HSE06 + one-dimensional multiphonon theory run on wurtzite zinc(II) oxide, Ga_Zn-V_O pair, spin state with total moment 0 μB for defect charge +3 and 1 μB for defect charge +2, metastable form of the defect at charge +2 (remark: one charge is never the lowest (negative U); the pair isn't bound at some charges; other routes probably dominate; the repulsion is overstated; such values missed their lab check badly, and real capture can be far faster) finished: hole capture cross section by direct multiphonon emission at 300 K for the defect in charge state +2 = 1.3e-24 cm², hole capture cross section by direct multiphonon emission at 450 K for the defect in charge state +2 = 1.2e-23 cm², direct multiphonon hole capture coefficient at 300 K for the defect in charge state +2 = 1.2e-17 cm³/s
LAK on r2SCAN geometries run on amorphous In-Zn-O with In:Zn = 2:1, O atom (bonded to 2 In and 1 Zn; 2.99 Å from the defect) at an O vacancy holding one H (charge +1; as H on metal; the missing O was bonded to 2 In and 2 Zn; nearest metals Zn at 2.2 Å, Zn at 2.3 Å, In at 2.3 Å, In at 2.6 Å and In at 3.0 Å) (remark: such values missed their lab check; a learned potential made the glass) finished: oxygen-17 quadrupolar coupling C_Q = 4.80 MHz
r2SCAN with HSE06 band edges run on cubic scandia, Pt_Sc, 24d site, 6-fold O coordination, mean distance 2.12 Å (remark: a charge may not be stable; the carriers may be the host's own) finished: highest thermodynamically stable charge state = 3 e
HSE06 run on cubic boron arsenide in F-43m, V_As, spin-polarized, total moment 1 μB at charge state 0 and 0 μB at charge state -1 (remark: the same atoms are lower as another defect; the spin is unsure; may be a broken-symmetry spin state) finished: mass-weighted atomic displacement between the relaxed 0 and -1 charge states = 0.83 amu^½ Å, max. atomic displacement, 0/-1 = 0.04 Å
HSE06 ΔSCF on r2SCAN+rVV10 geometries run on bare, unpassivated (001) surface of the monoclinic polymorph of HfO₂, Al atom (bonded to 2 C and Cl, and to O of the surface) of intact adsorbed AlMe2Cl, surface coverage 0.95 nm⁻² (remark: not checked against measurements; the surface is metastable, as it has a lower form; a bond of the surface opens) finished: Al 2p3/2 core-electron binding energy shift (ΔCEBE) relative to Al attached to 2 C and Cl in an isolated (CH3)2AlCl molecule = -1.87 eV
r2SCAN ΔSCF on r2SCAN+rVV10 geometries run on bare θ-TaN(0001), ending in Ta, surface Ta atom (bonded to H and 3 N, and to O of the adsorbate; level with the adsorbate-free surface's top heavy atom; one of 2 alike) beside reacted MeOH (split into CH3O (on Ta) and H (on Ta)), surface coverage 1.12 nm⁻² (remark: its lab check passed, but had no case like this; the surface is metastable, as it has a lower form; its calibration, in a metal, may not carry over; other products may be lower) finished: Ta 4f7/2 core-level binding energy (CLBE, Fermi-level reference, aligned to one measured peak) = 23.04 eV
HSE06 on r2SCAN+rVV10 geometries run on Sc,V-codoped polar orthorhombic ZrO₂ (Pca2₁) with 3.12% Sc and 3.12% V on the cation sites, no applied stress, one quasirandom Zr₃₀ScVO₆₄ supercell, single-domain homogeneous reversal by way of the T phase (P4_2/nmc) finished: calculated E_g (at the transition state) = 3.6 eV
r2SCAN run on amorphous Ga-Zn-O with Ga:Zn = 5:1, Ga atom (bonded to 5 O; 3.57 Å from the defect) at two interstitial H from a split H2 (charge 0; as one H on metal and a hydroxyl; the metals nearest to either H are Ga at 1.6 Å, Ga at 2.4 Å, Ga at 2.5 Å, Zn at 2.8 Å and Ga at 3.0 Å) (remark: not checked against measurements; a learned potential made the glass; with the core hole its sign may differ) finished: initial-state gallium 1s core-electron binding energy minus its mean value in the film without defects = -0.20 eV, initial-state contribution to the Ga 1s binding energy shift, referenced to the same atom with no defect present = -0.26 eV
r2SCAN+rVV10//rev-vdW-DF2 run on the reaction BHOC(CH3)(CHC(CH3)(O))* → BOC(CH3)(CHC(CH3)(O))* + H* on Pt(111) (remark: the same calculation in rev-vdW-DF2 missed its lab check; the saddle has no imaginary mode on a rigid slab) finished: barrier height from the adsorbed reactant to the transition state = 0.06 eV
rev-vdW-DF2 run on surface reaction CoCl₂(ads) + SiI₃(ads) → CoCl(ads) + SiClI₃(ads) on Co/Si-terminated CoSi₂(110) (remark: this method puts whole depositions too far uphill) finished: ΔE of reaction with adsorbates at infinite separation = 0.27 eV
LC-ωPBE-D3(BJ)/SMD//B3LYP-D4 with no outer waters run on binding of C₂H₄O₇P₂⁴⁻ to [Mo(H₂O)₆]³⁺ in water to give [Mo(C₂H₅O₇P₂)(OH)(H₂O)₃]⁻ and 2 H₂O, ligand, in any protonation state: 1-hydroxyethane-1,1-diphosphonate (remark: the same calculation in ωB97M-V/SMD missed its lab check; the method's mean absolute error on like measurements is 10.4 log units) finished: common logarithm of the equilibrium binding constant at 25 °C = 48.7
r2SCAN molecular dynamics run on initially bare Mo(110), then modified (added F: 4.8 per nm²), recoil ejection of MoF2 from the surface, kick along the outward normal to the group MoF2 as a whole with ligands that it shared with its neighbours, which has 10 Mo-Mo and 4 F-Mo bonds to the surface and whose Mo lies 1.37 Å below the highest atom, 0.84 nm² cell at 0 K, one trajectory after a recoil of 10.04 eV finished: out-of-plane translational kinetic energy of the MoF₂ group at time 161.02 fs = 1.12 eV, out-of-plane translational kinetic energy of the MoF₂ group at time 203.51 fs = 0.84 eV
optB88-vdW//rev-vdW-DF2 run on Ni(cyclo[C(CHCH3)CHCHCHCH])(EtCp) adsorbed on Ni/Si-terminated NiSi(111) precovered with 1.3 (EtCp) per nm², cell cross-section 1.54 nm^2 (remark: the same calculation in rev-vdW-DF2 missed its lab check on clean surfaces; an adsorbed state may be short-lived) finished: adsorption energy difference from the bare surface (positive if weaker) = 0.42 eV
ωB97M-V//ωB97X-D3(BJ) run on gas-phase dissociative ionization e⁻ + Si(NMe2)2(OEt) → Si(NMe2)(OEt) + NMe2⁺ (rearranged) + 2 e⁻ (remark: not checked against measurements) finished: 0 K thermochemical threshold energy = 7.49 eV
r2SCAN run on wurtzite AlN in P63mc, Ga on Al's site next to O on N's site, charge -1, C1 but nearly Cs symmetry, atom: the defect's O, with 3 Al as neighbours finished: highest local vibrational mode (LVM) frequency with only this atom allowed to move = 666 1/cm, second-highest vibrational wavenumber from the single-atom partial Hessian (all other atoms frozen) = 585 1/cm, single-atom vibrational frequency in the softest direction with all other atoms frozen = 376 1/cm
HSE06-D3(BJ) on r2SCAN+rVV10 geometries run on bilayer of GaSe-type GaInTe2 (Te-Ga-In-Te from the bottom) on GaSe-type GaInTe2 (Te-In-Ga-Te from the bottom) midway between AbbA BaaB and AbbA CbbC stacking, sites labeled bottom to top, uppercase for anions and lowercase for cations (remark: not checked against measurements; sensitive to the layer spacing, which this method didn't relax) finished: energy referenced to the AbbA BaaB stacking configuration = 27.59 meV per unit cell